| compound | space group | case | method | remark | result |
|---|---|---|---|---|---|
| h-BN | P63/mmc | N on B's site next to a vacancy of B, at the measured lattice, charge 0, spin 1/2, about Cs symmetry, nucleus: B with 3 N at 1.38 to 1.55 Å, 3.7 Å from the atom with the most spin | DFT-HSE06 | - | ¹¹B quadrupolar coupling constant CQ 2.91 MHz; asymmetry parameter of the electric-field-gradient (EFG) tensor 0.85; Voronoi atomic spin population ρ 0.010 electrons; l = 0 projected spin population in the atom's PAW sphere 0.001 electrons; p-orbital spin population in the atom's PAW sphere 0.005 electrons |
| Ta(110) surface, no adsorbates or surface termination groups | - | reaction CCTBA → CO* + C11H10Co2O5* (dissociative adsorption), 1.23 nm² surface cell | r2SCAN+rVV10 | - | ZPE correction to the activation barrier, relative to the adsorbed state -0.01 eV; zero-point vibrational energy (ZPVE) correction to the TS energy, relative to the separated reactants -0.11 eV; ΔE_ZPE of adsorption, prior to reaction -0.10 eV; change in the product's energy relative to the separated reactants on including ZPE -0.10 eV |
| β-Si3N4(0001) with OH and NH coverages of 6.0 and 6.0 nm⁻² | - | etch step (*N)Si(OH)3 + H2O(g) → *NH + Si(OH)4(g) (H2O breaking the last Si-N back bond, with a neighbouring group of the surface as the proton's relay; once the site has reacted with 2 H2O), 1.50 nm² surface cell | transition-state theory on rev-vdW-DF2//r2SCAN+rVV10 | r2SCAN+rVV10 missed its lab check on barriers; the reference surface relaxed to a lower form; the surface is metastable, as it has a lower form | base-10 logarithm of the reaction rate in s⁻¹ per unoccupied site, starting from the gaseous reactant at 1 Torr and 25 °C -16.9; base-10 logarithm of the reaction rate in s⁻¹ per unoccupied site, starting from the gaseous reactant at 1 Torr and 250 °C -9.5; base-10 logarithm of the reaction rate in s⁻¹ per unoccupied site, starting from the gaseous reactant at 1 Torr and 600 °C -5.4; log₁₀ of the surface reaction rate constant k (s⁻¹) from the adsorbed state at 25 °C -15.4; log₁₀ of the surface reaction rate constant k (s⁻¹) from the adsorbed state at 250 °C -4.0; log₁₀ of the surface reaction rate constant k (s⁻¹) from the adsorbed state at 600 °C 2.1 |
| reaction Ru(C2H5)(C5H5)(CO)2 + SiH(CH3)3 → RuH(C5H5)(CO)2 + Si(CH2CH3)(CH3)3 in the gas phase | - | - | ωB97M-V//ωB97X-D3(BJ) | not checked against measurements | enthalpy of reaction at 298 K -69.6 kJ mol⁻¹; molar Gibbs energy change on reaction at 100 °C and a pressure of 1 bar -74.1 kJ mol⁻¹; molar Gibbs energy change on reaction at 200 °C and a pressure of 1 bar -75.2 kJ mol⁻¹; molar Gibbs energy change on reaction at 300 °C and a pressure of 1 bar -76.4 kJ mol⁻¹; molar Gibbs energy change on reaction at 400 °C and a pressure of 1 bar -77.6 kJ mol⁻¹ |
| N at a subsurface interstitial site of the Al/Ni-terminated NiAl(110) surface | - | nitrogen overlayer of 5.7 atoms/nm² (4 per cell), most loosely bound atom at its most stable interstitial site within a depth of 2.15 Å, others left adsorbed | RPBE on rescaled rev-vdW-DF2 geometries | the same calculation in rev-vdW-DF2 missed its lab check on pure metals | energy difference ΔE with respect to N at the surface adsorption site 0.60 eV |
| amorphous SiO2 with a surface OH density of 4.1 nm⁻² | - | reaction O-H* + O-Ti(C5H5)(NMe2)2* → (O)2Ti(C5H5)(NMe2)* + HNMe2 (later ligand exchange; following O-H* + TiCp(NMe2)3 → O-Ti(C5H5)(NMe2)2* + HNMe2; the grafted Ti is bonded to one O of the surface), 1.45 nm² supercell | HSE06-D3(BJ)//r2SCAN+rVV10 with a ωB97M-V cluster correction | r2SCAN+rVV10 missed its lab check on barriers; one patch of a glass that a learned potential made | activation energy 0.34 eV; backward activation energy from the adsorbed product complex 0.80 eV; overall activation energy (maximum energy increase from any state to any later state, including desorption) 0.41 eV |
| one-layer AlGaSe2Te sheet isostructural with α-In2Se3, atomic layers Se-Al-Te-Ga-Se counted from the bottom | - | vs. polar structure (tetrahedral metal below), oppositely polarized structure, lattice relaxed separately | DFT-r2SCAN | not checked against measurements; the gap closes away from the polar form, so it's sensitive to the k-mesh; the polar form is unstable | energy difference ΔE with respect to the polar phase -361.98 meV per 5-atom cell |
| clean (-111) face of HfO2 in the monoclinic phase | - | Cl atom (in Cl3Ti; bonded to Ti, and to 2 Hf of the surface) of the adsorbed product of the step TiCl3* → TiCl2* + Cl* (earlier: TiCl4 dissociates at its bond to Cl), adsorbed at a surface density of 0.76 × 10¹⁴ per cm² | r2SCAN ΔSCF on r2SCAN+rVV10 geometries | its lab check passed, but had no case like this; the product may have lower forms | BE(Cl 2p3/2) relative to E_vac of the surface prior to adsorption (single-line experimental calibration) 203.78 eV |
| Si(110) with one H on each top Si atom | - | etch step (*Si)Si(OH)3 + OH(g) → *Si• + Si(OH)4(g) (OH• breaking the last Si-Si back bond; once the site has reacted with 2 H2O), 1.25 nm² surface cell | r2SCAN+rVV10 | not checked against measurements | reaction energy at infinite separation of both reactants and products -4.38 eV |
| interstitial hydrogen near the interface of amorphous Al2O3 on (-201) β-Ga2O3 | - | 0.2 Å into the β-Ga2O3 from interface 1, bonded to 1 O at charge +1, bonded to 3 Al at charge -1, Fermi level at the VBM of β-Ga2O3, against H2 molecules | DFT-r2SCAN | one site in one model; its depth differs with its charge; not checked against measurements | ΔEf, charge state +1 -2.48 eV |
| distorted cubic TaN(100) without adsorbates | - | O atom (bonded to C and Si, and to Ta of the surface) of intact adsorbed SiMe3(OMe), adsorbed at a surface density of 0.65 × 10¹⁴ per cm² | r2SCAN on r2SCAN+rVV10 geometries | the thin slab distorts; the surface is metastable, as it has a lower form; at best metastable, as a reacted form is lower; the hole is probably overscreened in this small cell | Bader charge on core-ionised O, counting the hole's positive charge -0.83 e; number of electrons gained by the adsorbate on core-hole formation from Bader analysis, which overestimates the charge transfer 0.47 |
| rock salt lead selenide | - | H at an interstitial site (H_{i}) | DFT-HSE06 | a charge may not be stable; spin-orbit coupling matters here, and is left out; this method missed its lab check | transition level (+/-) above Ev 0.67 eV; transition level (+/-) below Ec 0.05 eV |
| Mg atom occupying an Ni site in amorphous Ni50Zr50 | - | unweighted average over sites | RPBE on r2SCAN geometries | not checked against measurements; a learned potential made the glass; only 1 site gave a value; sites were chosen for an easy hop of the host's atom | binding energy to a neighboring Ni vacancy (positive = attractive) 0.19 eV; jump barrier into an adjacent nickel vacancy 0.24 eV |
| reaction Al(CH3CH(CH2)CH3)(iPr-amd)* → Al(iPr-amd)* + CH3CH(CH2)CH3* on Al-terminated Ni2Al3(10-11) | - | iPr-amd: N,N'-diisopropylacetamidinate | r2SCAN+rVV10//rev-vdW-DF2 | the same calculation in rev-vdW-DF2 missed its lab check; a much lower path may exist | activation barrier relative to the adsorbed reactant 1.31 eV |
| Cl/Si0.5Ge0.5(100)-(2×1) with two Cl per dimer, one on each atom | - | surface Si atom (bonded to Si and 2 Ge, and to C of the adsorbate; 2.0 Å below the adsorbate-free surface's top heavy atom) beside reacted AlMe3 (split into C2H6AlCl (with Cl from the slab, on Cl) and CH3 (on Si)), adsorbed at a surface density of 0.82 × 10¹⁴ per cm² | r2SCAN ΔSCF on r2SCAN+rVV10 geometries | its lab check passed, but had no case like this; one random arrangement of the alloy; other products may be lower | BE(Si 2p3/2) relative to E_vac of the surface prior to adsorption (single-line experimental calibration) 105.40 eV; binding energy offset of the silicon 2p3/2 photoemission peak from the substrate's own peak 0.09 eV; initial-state contribution to the Si 2p3/2 core-level shift relative to the substrate peak -0.12 eV; relaxation contribution to the Si 2p3/2 chemical shift with respect to the substrate peak 0.21 eV |
| bare GaN(10-10) | - | Si atom (bonded to N and 3 C) of intact adsorbed SiMe3(NMe2), coverage 1.01 per nm² | PBEsol ΔSCF on r2SCAN+rVV10 geometries | its lab check passed, but had no case like this; at best metastable, as a reacted form is lower | BE(Si 2p3/2) relative to E_vac of the surface prior to adsorption (single-line experimental calibration) 106.12 eV |
| the aqueous cleavage of the Y-O bond of YF2(H2O)-OY(OH)2(H2O) (a cluster model of Y2O3) by H2O2 (keeping its O-O bond) | - | 3 further explicit waters, etchant at 1 mol/L, a second alternative to the lowest path found, a path on which the metal first binds the new group | ωB97M-V/C-PCM//B3LYP-D4 | this method missed its lab check; the metal has fewer neighbors than in many solids, so may react far more easily than its film; the metal may hold too few waters; ωB97M-V's barriers on metals are below measured ones; forms with a further bridge, which can be much lower, were left out | Gibbs free energy barrier at 25 °C (largest rise from the reactants or any preceding minimum) 87.3 kJ mol⁻¹ |
| the reaction AlH(dmap)* → AlH* + dmap* on Al/Cu-terminated η2-CuAl(001) (axes b < c < a) | - | dmap: 1-dimethylamino-2-propoxide | RPBE//rev-vdW-DF2 | - | activation barrier relative to the adsorbed reactant 1.38 eV |
| pentatitanium trisilicide | P63/mcm, #193 | Os-for-Si substitution (Os_{Si}), chemical potentials bounded by the elemental phases or spontaneous vacancy formation, competing compounds not considered | DFT-r2SCAN | not checked against measurements | dissolution energy of Os from bulk Os (Ti-rich) -0.36 eV; dissolution energy of Os from bulk Os (Si-rich) 1.81 eV |
| isolated Fe atom adsorbed at the B-type ledge of Cu(111) (triangular microfacet geometry) | - | - | r2SCAN+rVV10 | this method missed its lab check on metal adatoms | atomic adsorption energy at the ascending step edge, relative to the free atom (negative if bound) -3.832 eV |
| a-GaZnO (Ga:Zn = 2:1) | - | O atom (bonded to 3 Ga at 1.86 to 1.91 Å), sample 3, generated by quenching, no defect introduced | r2SCAN with semicore states | such values missed their lab check; a learned potential made the glass | ¹⁷O quadrupole coupling constant (C_Q) 5.25 MHz |
| bare RuAl(110) | - | C atom (bonded to H and 2 C, and to Ru of the surface) of intact adsorbed (2,4-dimethylpentadienyl)(ethylcyclopentadienyl)ruthenium, coverage 1.00 per nm² | r2SCAN ΔSCF on r2SCAN+rVV10 geometries | not checked against measurements; partly dissociated, with a bond stretched by over 18% | core-level C 1s binding-energy shift (relative to C bonded to H, 2 C and Ru in gaseous Ru(EtCp)(dmpd), 1.43, 1.43 and 2.18 Å from its heavy neighbours, after adding the adsorbate-free surface's work function) -1.11 eV; initial-state part of the C 1s shift (relative to C bonded to H, 2 C and Ru in gaseous Ru(EtCp)(dmpd), 1.43, 1.43 and 2.18 Å from its heavy neighbours, after adding the adsorbate-free surface's work function) 1.27 eV; final-state (screening) part of the C 1s shift (relative to C bonded to H, 2 C and Ru in gaseous Ru(EtCp)(dmpd), 1.43, 1.43 and 2.18 Å from its heavy neighbours, after adding the adsorbate-free surface's work function) -2.38 eV |
| CHOH adsorbed on Mo(110) precovered with 1.1 PhMe per nm² | - | surface cell area 1.75 nm² | RPBE//rev-vdW-DF2 | the same calculation in rev-vdW-DF2 missed its lab check on clean surfaces | formation energy relative to CH4(g), H2O(g) and H2(g) 1.86 eV |
| a 4-atom Co cluster on bare α-MoO3(010) | - | lowest form found, unreacted with the surface | rev-vdW-DF2 | the same calculation in r2SCAN+rVV10 missed its lab check; an atom lies within the surface; may include a change of the surface itself; includes the cost of raising sunken adatoms to the surface; the flat form isn't level | binding energy per atom relative to isolated adatoms (positive = bound) -0.48 eV; energy to remove one atom from the cluster as an isolated adatom -0.47 eV |
| subsurface interstitial F under the Al-terminated γ-TiAl(110) surface | - | indices of the four-atom cell, the most weakly bound atom of an adsorbed layer of 4.4 F atoms/nm² (3 per cell), with the others left on the surface, most stable site 2.15 to 5 Å deep | rev-vdW-DF2 | - | maximum host-atom displacement induced by all F atoms in the cell 0.63 Å; energy cost of the host-lattice distortion caused by all F atoms in the cell together 1.59 eV |
| dissociation of adsorbed SiH3CH3 into adsorbed SiH2CH3 and H on Co/Si-terminated CoSi(100) at a preadsorbed Si coverage of 13.7 nm⁻² | - | surface cell area 1.17 nm² | harmonic transition-state theory on rev-vdW-DF2 | this method missed its lab check on clean surfaces' barriers | log10(kf/s⁻¹) at 200 °C 5.7; log10(kf/s⁻¹) at 300 °C 6.7; log10(kf/s⁻¹) at 400 °C 7.4; common logarithm of the rate constant of the back reaction in s⁻¹ per site, at 300 °C and unit coverages -0.9; log₁₀ of the surface reaction probability per collision from the gas phase at 300 °C -5.2 |
| alpha-aluminum(III) oxide | - | substitutional bismuth on the aluminum site, q = +2, defect density 1×10²⁰ cm⁻³, without phonon-carrier scattering | r2SCAN + T-matrix and Boltzmann transport | this method missed its lab check on dopants that give free carriers; the defect's scattering is probably a little low | ⟨τph-def⁻¹⟩ at 2 THz (IFC perturbation only) 0.42 ns⁻¹; ⟨τph-def⁻¹⟩ at 3 THz (IFC perturbation only) 2.3 ns⁻¹; ⟨τph-def⁻¹⟩ at 4 THz (IFC perturbation only) 8.1 ns⁻¹; ⟨τph-def⁻¹⟩ at 6 THz (IFC perturbation only) 63 ns⁻¹; ⟨τph-def⁻¹⟩ at 8 THz (IFC perturbation only) 130 ns⁻¹; ⟨τph-def⁻¹⟩ at 12 THz (IFC perturbation only) 170 ns⁻¹ |
| aluminum nitride | P63mc, #186 | interstitial N at the threading mixed (a+c) dislocation, b = 1/3⟨11-23⟩, line direction [0001], slip plane (1-100), lowest-energy core found, one defect every 10.0 Å along the line | HSE06 on r2SCAN geometries | not checked against measurements | ground-state charge of the core-segregated defect with EF at the middle of the band gap -1 e; ground-state charge of the defect in bulk material away from the dislocation, EF at the middle of the band gap -1 e; Fermi level above the bulk VBM at which the defect at the core changes between charge states +2 and 0 1.78 eV; Fermi level above the bulk VBM at which the defect at the core changes between charge states 0 and -1 2.05 eV; Fermi level above the bulk VBM at which the defect at the core changes between charge states -1 and -2 3.89 eV; Fermi level above the bulk VBM at which the defect at the core changes between charge states -2 and -3 3.90 eV |
| substitutionally Cl-doped Zn2SnO4 (P4122) (6.25% of O sites, 3.1×10²¹ cm⁻³) | - | periodic array of neutral dopants, site beside 3 Zn and 1 Sn, at the undoped r2SCAN lattice, no spin-orbit coupling | LAK on r2SCAN geometries | the same calculation in HSE06 missed its lab check | free-carrier optical mass for light polarised along c (rigid-band host, equal electron concentration) 0.566 m_0; optical effective mass perpendicular to the c axis (undoped host, rigid bands, same electron concentration) 0.579 m_0 |
| rhombohedral perovskite lanthanum aluminate | - | vanadium-for-Al substitution, spin-polarized, total moment 2 μB at charge state 0 and 3 μB at charge state -1 | DD-r2SCAN | - | acceptor level (0/-) above Ev 4.69 eV; acceptor level (0/-) below Ec 1.56 eV |
| amorphous La2O3 with one added Au atom | - | defect charge +3, EF at mid-gap, mean over cells (lowest-energy site in each) | DFT-r2SCAN | not checked against measurements; a learned potential made the glass; the glass settled further in some cells | E_sol vs. bulk Au 3.68 eV; solution energy relative to a free Au atom 0.25 eV |
| amorphous form of Ga2O3 | - | Ga atom (bonded to 4 O at 1.83 to 1.87 Å) (the higher in coupling of 2 such), sample 6, generated by quenching, no defect introduced | r2SCAN with semicore states | such values missed their lab check; a learned potential made the glass | ⁷¹Ga NMR quadrupolar coupling parameter C_Q -13.6 MHz |